Within PBEsol, Cd2SSe [P3m1] is found to have a calculated widest gap in the density of states around E_F of 0.606 eV and a calculated occupied-unoccupied gap of 0.606 eV.

Within PBEsol, a neutral Co-site vacancy (V_{Co}) in rutile-type CoF2 (-1.6% biaxial strain in the (001) plane, 24-atom supercell) is found to have a total magnetic moment per cell of 23 μB and a maximum atom-resolved spin moment of 2.789 μB.

Neutral antisite S on the W sublattice (S_{W}) in NbWS4 [Pmma] (24-site supercell) was studied in GFN1-xTB (tight binding) (remark: doubtful: the average over energy may be far from the value at the Fermi level itself, and can even change the other way), where its density of states within about 0.4 eV of the Fermi energy equals 0.508 states/eV per atom.

Within r2SCAN+rVV10, a 2D sheet of Ti2Cl3Br3 [R3] (1-layer slab) is found to have a maximum atom-resolved spin moment of 0.878 μB.

Within RPBE, the (110) surface of zinc-blende GaBi (13.4 Å thick film) (remark: doubtful: it includes the strain energy of another functional's geometry) is found to have a specific surface energy of 0.21 J m-2.

Ga substituting for Pb (Ga_{Pb}) (site 3 of 5) in Pb5Zr3Ti2O15 [Cm] (1 in every 5 substituted) was studied in PBEsol, where its total magnetic moment per cell equals 1 μB.

Within PBE, Si substituting for C (Si_{C}) in Ti3AlC2 MAX phase (1 in every 16 substituted) is found to have a substitutional energy of 3.50 eV.

Within rigid-ion Morse (force field), Mg4SnSiO8 [F-43m] is found to have a cell volume per atom of 10.8 Å³ per atom.

InGaNAs [P3m1] was studied in PBEsol, where its minimum optical phonon frequency ω_min at the Γ point (imaginary modes negative) equals 67.28 cm-1.

Within PBE, CoNiB [Ima2] is found to have a density of states within about 0.2 eV of the Fermi energy of 1.068 states/eV per atom, a spin polarization near E_F of -39.26 % and a maximum atom-resolved spin moment of 0.468 μB.

Within r2SCAN, the (110) surface of zinc-blende SiGe [F-43m] (3.9 Å film, hydrogen-capped) is found to have an ionization energy of 5.16 eV.

GeSi3 [Cm] was studied in r2SCAN, where its cell volume per atom equals 21.5 Å³ per atom.

A slab cut parallel to the (110) plane of CdTe (ca. 9 Å thick) was studied in PBEsol+D3(BJ), where its conduction band minimum below the vacuum level equals 3.46 eV.

The (110) surface of TiTaGe2Si2 [F222] (6.3 Å thick film) was studied in r2SCAN, where its density of states within about 0.2 eV of the Fermi energy equals 0.510 states/eV per atom.

A 2D sheet of NbWTe4 [Cm] (1-layer slab) was studied in PBE, where its density of states within about 0.2 eV of the Fermi energy equals 0.645 states/eV per atom.

Measurements on GeTe (R3m) find an optical gap of 0.8 eV (crystalline, approximate absorption edge, probably Burstein-shifted above the true gap). Within LDA, alpha-GeTe is found to have a calculated band gap of 0.48 eV.

Within PBE+D3(BJ), Bi2SbAsSeTe5 [Pm] is found to have an E_form of -0.15 eV/atom.

Neutral antisite S on the In sublattice (S_{In}) (next to 1 In and 3 S) in In2SeS [P-6m2] (in-plane strain: +0.8% biaxial, plane: (0001), cell size: 32 atoms, μ_i = μ_i(pure element)) was studied in PBE+D3(BJ), where its E_form equals 2.36 eV.

The (100) surface of PtIrGeSi [Pmn21] (3.6 Å thick film) was studied in PBE, where its workfunction equals 4.69 eV.

A neutral Mo-site vacancy (V_{Mo}) in MoAl5 [P-1] (36-site supercell) was studied in PBEsol, where its density of states within about 0.4 eV of the Fermi energy equals 0.303 states/eV per atom.

Within RPBE+D3, a 2D sheet of 1T-SnSSe (layer count 5) (remark: doubtful: the run may have ended in a false, metastable or unconverged electronic or spin state) is found to have a calculated smallest direct gap of 0.639 eV.

Lu2VAsS8 [I-4m2] was studied in SevenNet-0 (machine-learned potential), where its Debye temperature Θ_D from the average sound velocity equals 186.5 K.

Within PBE, AgInSSe [R3m] (remark: doubtful) is found to have a density of states within about 0.4 eV of the Fermi energy of 0.199 states/eV per atom.

Within r2SCAN+rVV10, TiSiO4 [P2] is found to have an E_form of -3.12 eV/atom.